First-principles data

Task: estimate the vdW-DF-cx result for Ge2TeI2 (P-3m1).
Answer: calculated density 5.56 g/cm3

Task: estimate the DFT-r2SCAN result for RhBe3 (P6_3/mmc).
Answer: cell volume per atom 9.3 Å³/atom

Task: estimate the Boltzmann equation in PET-MAD, on a structure that the potential relaxed and DFT didn't result for KCaAs (F-43m) (temperature: 300).
Answer: isotropic average of the lattice thermal conductivity κl at room temperature from MLP-based BTE calculations 1.93 W/mK, largest eigenvalue of the κl tensor at room temperature (MLIP + BTE) 1.93 W/mK, Boltzmann-transport lattice thermal conductivity κl along the poorest-conducting direction at room temperature from a machine-learned force field 1.93 W/mK, ratio of largest to smallest principal lattice thermal conductivity at room temperature from the phonon Boltzmann equation with a machine-learnt potential 1.00, isotropic average of κl at room temperature in the absence of isotopic disorder (MLFF-based Boltzmann transport calculation) 1.94 W/mK and mean relative phonon linewidth at room temperature (BTE, machine-learning potential) 6.2 %

Task: estimate the a learned potential, quasi-harmonic to first order, on a structure that the potential relaxed and DFT didn't result for La4Pt3 (I-43d).
Answer: orientationally averaged coefficient of linear thermal expansion α at room temperature from a machine-learned interatomic potential 11.1 10⁻⁶/K, mean αL (ML potential, 300–1000 K) 11.2 10⁻⁶/K, Grüneisen parameter γ at room temperature (MLIP) 1.51, MLIP-predicted isochoric thermal pressure coefficient at room temperature 2.31 MPa/K, αa(300 K) from a machine-learned interatomic potential 11.1 10⁻⁶/K and αb (300 K, MLIP) 11.1 10⁻⁶/K

Task: estimate the r2SCAN+rVV10 result for BaCu6P2 (P4/mmm).
Answer: formation energy -0.38 eV/atom

Q: What does DFT-r2SCAN give for ThNi2Si2 (I4/mmm)?
A: The flat-surface solar absorptance is 45 %, the plasmonic figure of merit −ε′/ε″ at 633 nm is 0.06, the 633 nm reflectivity is 51 %, the reflectance difference between polarizations at 633 nm is 16 points and the principal plasma energy ratio ħω_p,mid/ħω_p,max is 1.

Q: What does PBEsol, of the electrons alone, at long wavelengths give for Pr2ScRhO6 (P2_1/c)?
A: The n is 2.478 and the birefringence is 0.055.

Q: What does DFT-r2SCAN give for delafossite CuInO2?
A: The formation energy is -1.33 eV/atom.

Q: What does DFT-r2SCAN give for CsAsS2O8 (P1)?
A: The r2SCAN electronic dielectric constant is 2.54.

Task: estimate the DFT-r2SCAN result for KBH4 (R3m).
Answer: low-frequency dielectric constant 3.8

Task: estimate the anisotropic Eliashberg theory in PBEsol result for B2 YAl.
Answer: superconducting transition temperature from anisotropic Eliashberg theory 0.0 K

Q: What does r2SCAN+rVV10 give for Ca4IrN3 (Amm2)?
A: The calculated density is 4.19 g/cm3, the E_hull (compound itself excluded from the hull) is 62 meV per atom, the cohesive energy per atom is 4.70 eV/atom and the Fermi-level density of states is 0.09 per eV per atom.

Task: estimate the DFT-r2SCAN result for Sr3ClF5 (Amm2).
Answer: calculated density 4.49 g/cm3 and cohesive energy per atom 5.17 eV/atom

Task: estimate the DFT-HSE06 result for CuSiSe2Br (Pmn2_1).
Answer: calculated direct gap Eg^dir 0.95 eV

Q: What does DFT-r2SCAN give for CuZnPS4 (I-4)?
A: The r2SCAN electronic dielectric constant is 5.99.

Task: estimate the r2SCAN+rVV10 result for Ca3HfBi5 (P6_3/mcm).
Answer: formation energy -0.65 eV/atom